formula  system  method  remark  result
CHCHCCHCHCHCO* dissociation into CHCHCHCCHCH* and CO* on Rh(100)  -  optB88-vdW//rev-vdW-DF2  the same calculation in rev-vdW-DF2 missed its lab check  E$_a$ from the adsorbed reactant 0.86 eV
reaction Hf(cyclo[C(CH2)CHCHCHCH])(MeCp)* → Hf(MeCp)* + cyclo[C(CH2)CHCHCHCH]* on Si-terminated HfSi(210) (axes b < c < a)  -  rev-vdW-DF2  this method missed its lab check; an adsorbate's ring lies on the surface, and has nearly left its metal  E$_a$ from the adsorbed reactant 0.83 eV
the reaction Ru(CH3)Cp(CO)2* → RuCp(CO)2* + CH3* on Ru(0001) precovered with 7.5 NH per nm²  1.59 nm² cell  optB88-vdW//rev-vdW-DF2  the same calculation in rev-vdW-DF2 missed its lab check on clean surfaces' barriers; the layer has a lower arrangement that the search missed  E$_a$ from the adsorbed reactant 1.00 eV; E$_a$,app (from the gas-phase reactant) -1.02 eV; coverage-induced shift of the transition-state energy from its clean-surface value, both relative to the gas phase 1.18 eV
surface reaction SiH$_3$N(CH$_3$)$_2$(a) → N(CH$_3$)$_2$(a) + SiH$_3$(a) on Si-terminated TaSi$_2$(10$\bar{1}$2) with I preadsorbed at 6.5 atoms nm⁻²  slab cell with a surface area of 1.53 nm²  r2SCAN+rVV10//rev-vdW-DF2  the same calculation in rev-vdW-DF2 missed its lab check on clean surfaces' barriers; the surface itself rearranges; an adsorbed state may be short-lived; it may split as it lands; the layer rearranges into a higher form than its reference, and a lower one may exist; the search may have missed a lower arrangement of the layer  E$_a$ from the adsorbed reactant 3.11 eV
elementary reaction SiCl$_2$CH$_3$* → CH$_3$* + SiCl$_2$* on the Sc–Si termination of ScSi(010) (indices for a cell with c < a < b)  -  RPBE//rev-vdW-DF2  only an estimate, as no saddle converged  E$_a$ from the adsorbed reactant 0.82 eV
reaction AlH3(N(CH3)3)* → AlH2(N(CH3)3)* + H* on Al/Ni-terminated NiAl(110) precovered with 1.2 iPr-amd per nm²  1.64 nm² cell, iPr-amd: N,N'-diisopropylacetamidinate  rev-vdW-DF2  this method missed its lab check on clean surfaces' barriers  E$_a$ from the adsorbed reactant 0.16 eV; E$_a$,app (from the gas-phase reactant) -1.47 eV
MoO$_2$Cl$_2$* → MoOCl$_2$* + O* on Cl-precovered, Si-terminated Mo$_3$Si(110) (7.4 Cl/nm²)  slab cell with a surface area of 1.35 nm²  RPBE//rev-vdW-DF2  the layer rearranges into a higher form than its reference, and a lower one may exist; the reactant is unbound in this method, so this means little  E$_a$ from the adsorbed reactant 0.27 eV
reaction NiCp(NO)* → Ni(NO)* + (Cp)* on Ni-terminated δ-Ni2Si(100) (axes b < a < c) precovered with 13.4 Si per nm²  slab cell with a surface area of 1.05 nm²  rev-vdW-DF2  this method missed its lab check on clean surfaces' barriers; an adsorbed state may be short-lived; the barrier may be too high, as the path starts above the reactants' lowest state; the surface itself rearranges; DFT didn't follow the whole path  E$_a$ from the adsorbed reactant 1.56 eV
reaction Al(C2H5)2(hfac)* → Al(C2H5)(hfac)* + C2H5* on Al/Cu-terminated η2-CuAl(001) (axes b < c < a)  hfac: hexafluoroacetylacetonate  r2SCAN+rVV10//rev-vdW-DF2  the same calculation in rev-vdW-DF2 missed its lab check  E$_a$ from the adsorbed reactant 0.44 eV; E$_a$,app (from the gas-phase reactant) -2.68 eV
the reaction Al(C2H5)3* → Al(C2H5)2* + C2H5* on Al/Co-terminated CoAl(110) precovered with 4.4 C2H5 per nm²  0.91 nm² cell  rev-vdW-DF2  this method missed its lab check on clean surfaces' barriers; an adsorbed state may be short-lived; it may split as it lands; the layer rearranges into a higher form than its reference, and a lower one may exist; getting through the layer probably has a higher barrier  E$_a$ from the adsorbed reactant 0.58 eV
reaction TiCpCl3* → TiCpCl2* + Cl* on Al-terminated Al3Ti(110) precovered with 17.1 H per nm²  slab cell with a surface area of 1.4 nm²  optB88-vdW//rev-vdW-DF2  the same calculation in rev-vdW-DF2 missed its lab check on clean surfaces' barriers; the layer rearranges into a higher form than its reference, and a lower one may exist; the search may have missed a lower arrangement of the layer  E$_a$ from the adsorbed reactant 0.23 eV
reaction Si2Cl6* → 2 SiCl3* on Ni/Si-terminated NiSi(111) precovered with 0.6 iPr-dad per nm²  1.54 nm² cell, iPr-dad: 1,4-diisopropyl-1,4-diazabutadiene  rev-vdW-DF2  this method missed its lab check on clean surfaces' barriers; only an estimate, as no saddle converged  E$_a$ from the adsorbed reactant 0.43 eV; E$_a$,app (from the gas-phase reactant) -0.24 eV
reaction AlFI$_2$* → AlI$_2$* + F* on Al-terminated D023-ZrAl$_3$(110)  -  rev-vdW-DF2  this method missed its lab check  E$_a$ from the adsorbed reactant 0.45 eV; E$_a$,app (from the gas-phase reactant) -2.17 eV
dissociation of adsorbed AlH$_3$ into adsorbed AlH$_2$ and H on the Al/Ru-terminated RuAl(110) surface  -  optB88-vdW//rev-vdW-DF2  the same calculation in rev-vdW-DF2 missed its lab check; the top lies below the separated reactants or products  E$_a$ from the adsorbed reactant 0.04 eV; E$_a$,app (from the gas-phase reactant) -3.66 eV
Ir(CH$_2$CCH$_2$)* → Ir* + CH$_2$CCH$_2$* step on an IrSi(011) surface (b < a < c) terminated by Si and precovered with 16.5 Si atoms per nm²  slab cell with a surface area of 1.57 nm²  rev-vdW-DF2  this method missed its lab check on clean surfaces' barriers; the surface itself rearranges; the barrier may be too low, as DFT didn't follow the whole path  E$_a$ from the adsorbed reactant 1.01 eV; reverse reaction barrier with respect to separately adsorbed products 2.41 eV; coverage-induced shift of the transition-state energy from its clean-surface value, both relative to the gas phase -1.16 eV
the reaction MoOI4* → MoI4* + O* on Si-terminated Mo5Si3(110)  -  RPBE//rev-vdW-DF2  the barrier may be far too high, as the path may not begin at the reactant's lowest pose  E$_a$ from the adsorbed reactant 0.84 eV; E$_a$,app (from the gas-phase reactant) -1.52 eV